Simulation summary

Within DFT (LDA), cubic zinc-blende ZnO with 41.7% of the cations substituted by Cd (relaxed lattice parameters and positions (zero stress), one Zn$_{28}$Cd$_{20}$O$_{48}$ SQS, no configurational averaging) (remark: not checked against measurements) is found to have a lattice constant a of 4.689 Å.
Within DFT-PBEsol, NdLuO$_3$ perovskite (relaxed to zero stress, Pnma symmetry, referred to the pseudocubic cell with a ≤ b ≤ c) is found to have a lattice constant a of 4.098 Å, a lattice constant b of 4.098 Å, a lattice constant c of 4.116 Å and a volume per formula unit of 69.08 Å³.
GdScO$_3$ perovskite (pseudomorphic (001) layer, equibiaxial strain -3%, crystal symmetry P21/m, pseudocubic axis convention a ≤ b) was studied in DFT (LDA) (remark: not checked against measurements), where its lattice constant a equals 3.787 Å, its lattice constant b equals 3.787 Å, its lattice constant c equals 4.022 Å, its volume per formula unit equals 57.60 Å³, its mean bond angle at the anions that join octahedra equals 141.0 degrees and its largest deviation of a cell angle from 90° equals 3.0 degrees.
Within DFT (LDA), boron-doped wurtzite AlN (8.33% of cation sites) (film orientation (0001), +1% biaxial strain, Al$_{44}$B$_4$N$_{48}$ simulation cell, one quasi-random structure) (remark: not checked against measurements) is found to have a lattice constant a of 3.076 Å and a lattice constant c of 4.846 Å.
the polar Pca2₁ phase of HfO$_2$ with 12.5 cat.% Te (relaxed lattice parameters and positions (zero stress), one Hf$_{28}$Te$_4$O$_{64}$ SQS, no configurational averaging) was studied in r2SCAN+rVV10 (remark: not checked against measurements), where its lattice constant a equals 5.289 Å, its lattice constant b equals 5.051 Å and its lattice constant c equals 5.058 Å.
AlN (wurtzite), O content 6.25% of anion sites, compensating cation vacancies 2.08% of cation sites (Al$_{47}$N$_{45}$O$_3$ supercell, cell shape and volume relaxed to zero stress) was studied in DFT (LDA) (remark: not checked against measurements), where its lattice constant a equals 3.089 Å and its lattice constant c equals 4.934 Å.
Within DFT-PBEsol, Zn/Zr co-doped rocksalt AlN with 16.7% Zn and 16.7% Zr on the cation sites (relaxed lattice parameters and positions (zero stress), one Al$_{32}$Zn$_8$Zr$_8$N$_{48}$ SQS, no configurational averaging) (remark: not checked against measurements) is found to have a lattice constant a of 4.212 Å.
Within DFT (r2SCAN), H-phase Ti$_2$CS is found to have a lattice constant a of 3.203 Å and a lattice constant c of 11.222 Å. Experimentally, it has a = 3.208, c = 11.21 Å (powder, 298 K, synchrotron X-ray diffraction).
the polar Pca2₁ phase of HfO$_2$ with 12.5 cat.% Sn (relaxed lattice parameters and positions (zero stress), one Hf$_{28}$Sn$_4$O$_{64}$ SQS, no configurational averaging) was studied in r2SCAN+rVV10 (remark: not checked against measurements), where its lattice constant a equals 5.241 Å, its lattice constant b equals 5.013 Å and its lattice constant c equals 5.049 Å.
the 180° DW on (11$\bar{2}$0) in wurtzite-type Al$_{0.583}$Sc$_{0.208}$Y$_{0.208}$N (a-plane (armchair) inversion domain boundary, one random occupation of 240 lattice sites) was studied in r2SCAN+rVV10, where its lattice constant a (of a single domain) equals 3.362 Å and its lattice constant c (of a single domain) equals 5.075 Å.
La-doped layered hexagonal Ga$_{0.75}$Sc$_{0.25}$N (12.5% of cation sites, layers held flat) (relaxed lattice parameters and positions (zero stress), one Ga$_{30}$Sc$_{12}$La$_6$N$_{48}$ SQS, no configurational averaging) was studied in DFT-PBEsol (remark: not checked against measurements), where its lattice constant a equals 3.532 Å and its lattice constant c equals 4.710 Å.
Within DFT (r2SCAN), Be-substituted polar orthorhombic HfO$_2$ with Be on 3.12% of cation sites and 1.56% of the O sites vacant to compensate it (film orientation (001), -2% biaxial strain, Hf$_{31}$BeO$_{63}$ simulation cell, one quasi-random structure) (remark: not checked against measurements) is found to have a lattice constant a of 5.143 Å, a lattice constant b of 4.944 Å and a lattice constant c of 5.115 Å.
Within DFT (r2SCAN), oxygen-deficient ferroelectric o-phase Hf$_{0.75}$Zr$_{0.25}$O$_2$ (Pca2_1), uncompensated, O-site vacancy fraction 6.25% (relaxed lattice parameters and positions (zero stress), one Hf$_{24}$Zr$_8$O$_{60}$ SQS, no configurational averaging) (remark: not checked against measurements) is found to have a lattice constant a of 5.247 Å, a lattice constant b of 5.040 Å and a lattice constant c of 5.040 Å.
Within RPBE, alpha-Ti in P63/mmc (remark: the lattice has imaginary phonons at 295 K in one or more functionals) is found to have a lattice constant a of 2.9668 Å and a lattice constant c of 4.6966 Å. Experiment gives it a = 2.95, c = 4.72 Å.
Within DFT (LDA), TiO$_2$ (anatase, 8 f.u.) with 2 of the Ti sites occupied by Ga and 1 of the O sites vacant (most stable configuration found, cell and ions fully relaxed, C2/m symmetry, ideal anatase axes (a ≤ b)) (remark: not checked against measurements; the anatase cell is probably only metastable) is found to have a lattice constant a of 3.574 Å, a lattice constant b of 3.809 Å, a lattice constant c of 10.017 Å, a volume per formula unit of 33.95 Å³ and a largest deviation of a cell angle from 90° of 5.1 degrees.
Si-substituted anatase TiO$_2$ (1 Si on Ti sites per 8 formula units) (film orientation: (001), biaxial strain: -2%, space group: P$\bar{4}$2m, axes: ideal anatase cell with a ≤ b) was studied in DFT-PBEsol (remark: not checked against measurements), where its lattice constant a equals 3.654 Å, its lattice constant b equals 3.654 Å, its lattice constant c equals 9.764 Å and its volume per formula unit equals 32.59 Å³.
Within DFT (r2SCAN), B4-type AlN with 25% of its cation sites occupied by Y, columnar dopant ordering along the c axis (Al$_{36}$Y$_{12}$N$_{48}$ supercell, cell shape and volume relaxed to zero stress) (remark: not checked against measurements) is found to have a lattice constant a of 3.288 Å and a lattice constant c of 5.118 Å.
Within DFT-PBEsol, Y-substituted polar orthorhombic ZrO$_2$ with Y on 6.25% of cation sites and 1.56% of the O sites vacant to compensate it (film orientation (001), +2% biaxial strain, Zr$_{30}$Y$_2$O$_{63}$ simulation cell, one quasi-random structure) (remark: not checked against measurements) is found to have a lattice constant a of 5.371 Å, a lattice constant b of 5.167 Å and a lattice constant c of 5.037 Å.
rutile TiO$_2$ with 1 O replaced by N and 1 interstitial hydrogen in a supercell of 16 formula units (most stable configuration found, cell and ions fully relaxed, Cm symmetry, ideal rutile axes (a ≤ b)) was studied in DFT (LDA) (remark: not checked against measurements; the rutile cell can't hold a distortion that may lower it), where its lattice constant a equals 4.521 Å, its lattice constant b equals 4.600 Å, its lattice constant c equals 2.923 Å, its volume per formula unit equals 30.40 Å³ and its largest deviation of a cell angle from 90° equals 0.1 degrees.
Within r2SCAN+rVV10, wurtzite-structure AlN containing 25 at.% beryllium and 25 at.% germanium relative to total cations (relaxed lattice parameters and positions (zero stress), one Al$_{24}$Be$_{12}$Ge$_{12}$N$_{48}$ SQS, no configurational averaging) (remark: not checked against measurements) is found to have a lattice constant a of 3.043 Å and a lattice constant c of 4.917 Å.
wurtzite-structure AlN containing 16.7 at.% magnesium and 16.7 at.% silicon relative to total cations (film orientation (0001), +3% biaxial strain, Al$_{32}$Mg$_8$Si$_8$N$_{48}$ simulation cell, one quasi-random structure) was studied in DFT (r2SCAN) (remark: not checked against measurements), where its lattice constant a equals 3.214 Å and its lattice constant c equals 4.894 Å.
ZrO$_2$ (polar orthorhombic, No. 29) doped with Al and Ta on 12.5% and 12.5% of the cation sites respectively (relaxed lattice parameters and positions (zero stress), one Zr$_{24}$Al$_4$Ta$_4$O$_{64}$ SQS, no configurational averaging) was studied in DFT-PBEsol (remark: not checked against measurements), where its lattice constant a equals 5.285 Å, its lattice constant b equals 4.970 Å and its lattice constant c equals 5.029 Å.
AlN (wurtzite), O content 6.25% of anion sites, compensating cation vacancies 2.08% of cation sites ((0001)-oriented film, -1% biaxial strain, Al$_{47}$N$_{45}$O$_3$ supercell) was studied in r2SCAN+rVV10 (remark: not checked against measurements), where its lattice constant a equals 3.073 Å and its lattice constant c equals 4.990 Å.
Te-doped rutile TiO$_2$ (1 Te replacing Ti in 16 formula units) (stress-free, space group Fmm2, the ideal rutile cell's axes a ≤ b) was studied in DFT (LDA) (remark: not checked against measurements), where its lattice constant a equals 4.572 Å, its lattice constant b equals 4.572 Å, its lattice constant c equals 2.948 Å, its volume per formula unit equals 30.80 Å³ and its largest deviation of a cell angle from 90° equals 0.1 degrees.